According to r2SCAN, trigonal AlGa₂N₃ (space group No. 156) has a mean electron effective mass of 0.22 m_e.